ordered Rb0.5K0.5O3 [No. 12]
functional: rMS-RPBEl
N(E) within ~0.2 eV of EF: 1.600 states/eV per atom

Ti2NbAl [No. 123]
functional: PBEsol
N(E) within ~0.2 eV of EF: 1.059 states/eV per atom
average electron speed at the Fermi level: 3.343 10⁵ m/s
arithmetic mean of the Voigt and Reuss shear moduli: 54.85 GPa
Hill Young's modulus EH: 144.1 GPa
elastic constant C11: 176.1 GPa
elastic constant C12: 120.4 GPa

InAl2P2As [P3m1]
functional: WC
computed energy band gap: 0.8 eV

RhPd [I41/amd], +2% uniaxial strain along [001]
functional: TM
N(E) within ~0.2 eV of EF: 1.724 states/eV per atom
average electron speed at the Fermi level: 2.999 10⁵ m/s
energy relative to the unstrained structure: 3.470 meV/atom
applied uniaxial stress (σ > 0 for tension): 4.158 GPa